First-principles data

crystal & case & functional & remark & result \\
\hline
amorphous In-Ga-Zn-O (In:Ga:Zn = 1:3:6) & Zn atom (neighbours O at 1.91, 1.95 and 2.08 Å; H at 1.71 Å; nearest metal Zn at 2.58 Å; 1.71 Å from the defect) at an O vacancy holding two H (charge 0; as two H on metals; the missing O was bonded to 4 Zn; nearest metals Zn at 1.8 Å, Zn at 2.1 Å, Zn at 2.4 Å, Zn at 2.8 Å and Ga at 3.4 Å) & r2SCAN & such values missed their lab check; a learned potential made the glass & electric quadrupole interaction constant C_Q(⁶⁷Zn) -21.6 MHz; asymmetry parameter of the nuclear quadrupole interaction 0.60 \\
amorphous ternary oxide containing gallium and zinc in a mole ratio of 1 to 2 & Zn atom (bonded to 3 O; to 4 O without the defect; 2.07 Å from the defect) at an O vacancy (charge 0; the missing O was bonded to 1 Ga and 2 Zn; nearest metals Ga at 1.5 Å, Zn at 1.5 Å, Zn at 2.1 Å, Ga at 3.2 Å and Zn at 3.4 Å) & LAK on r2SCAN geometries & such values missed their lab check; a learned potential made the glass & electric quadrupole interaction constant C_Q(⁶⁷Zn) 26.3 MHz \\
amorphous ternary oxide containing indium and zinc in a mole ratio of 1 to 2 & Zn atom (bonded to 4 O; to 5 O without the defect; 2.17 Å from the defect) at an O vacancy (charge 0; the missing O was bonded to 1 In and 3 Zn; nearest metals Zn at 1.6 Å, In at 1.6 Å, Zn at 2.2 Å, Zn at 2.8 Å and In at 3.3 Å) & LAK on r2SCAN geometries & such values missed their lab check; a learned potential made the glass; it may ionize in a larger cell & electric quadrupole interaction constant C_Q(⁶⁷Zn) -12.5 MHz \\
amorphous ternary oxide containing indium and zinc in a mole ratio of 1 to 5 & Zn atom (with a share of the trapped electrons; neighbours O at 1.93, 2.00 and 2.05 Å; nearest metal Zn at 2.43 Å; 4.16 Å from the defect) at interstitial H (charge -1; as a hydroxyl; nearest metals Zn at 2.4 Å, Zn at 2.4 Å, Zn at 2.5 Å, Zn at 2.6 Å and Zn at 2.6 Å) & HSE06 on r2SCAN geometries & such values missed their lab check; a learned potential made the glass; it may ionize in a larger cell; metals trap two of the electrons, and in HSE06 such forms are almost never as stable as charge +1; includes a lasting rearrangement of the glass & electric quadrupole interaction constant C_Q(⁶⁷Zn) -18.1 MHz; asymmetry parameter of the nuclear quadrupole interaction 0.66 \\
amorphous Ga-Zn oxide (Ga:Zn = 1:5) & Zn atom (bonded to 4 O; 2.67 Å from the defect) at interstitial H (charge +1; as a hydroxyl; nearest metals Zn at 2.5 Å, Ga at 2.5 Å, Zn at 2.5 Å, Zn at 2.6 Å and Zn at 2.7 Å) & LAK on r2SCAN geometries & such values missed their lab check; a learned potential made the glass & electric quadrupole interaction constant C_Q(⁶⁷Zn) 32.7 MHz \\
amorphous ternary oxide containing indium and zinc in a mole ratio of 1 to 3 & Zn atom (bonded to 4 O; 2.97 Å from the defect) at an O vacancy holding one H (charge -1; as H on metal; the missing O was bonded to 3 In and 1 Zn; nearest metals In at 1.6 Å, In at 2.0 Å, Zn at 2.3 Å, In at 2.7 Å and In at 3.6 Å) & HSE06 on r2SCAN geometries & such values missed their lab check; a learned potential made the glass; it may ionize in a larger cell; metals trap two of the electrons, and in HSE06 such forms are almost never as stable as charge +1 & electric quadrupole interaction constant C_Q(⁶⁷Zn) 18.9 MHz \\
amorphous ternary oxide containing gallium and zinc in a mole ratio of 1 to 1 & Zn atom (with a share of the trapped electrons; neighbours O at 1.93 and 2.16 Å; nearest metal Zn at 2.41 Å; 1.53 Å from the defect) at an O vacancy with one H 2.2 Å away (charge -1; as H on metal; the missing O was bonded to 1 Ga and 3 Zn; the metals nearest to the vacant site are Zn at 1.5 Å, Zn at 1.9 Å, Zn at 2.1 Å, Ga at 2.3 Å and Ga at 3.4 Å) & r2SCAN & such values missed their lab check; a learned potential made the glass; the structure isn't a minimum in HSE06; metals trap two of the electrons & electric quadrupole interaction constant C_Q(⁶⁷Zn) -36.9 MHz; asymmetry parameter of the nuclear quadrupole interaction 0.72 \\
amorphous In-Ga-Zn oxide (In:Ga:Zn = 2:1:3) & Zn atom (bonded to 4 O at 1.96 to 2.02 Å), defect-free, quenched sample 3 & HSE06 on r2SCAN geometries & such values missed their lab check; a learned potential made the glass & electric quadrupole interaction constant C_Q(⁶⁷Zn) 21.4 MHz \\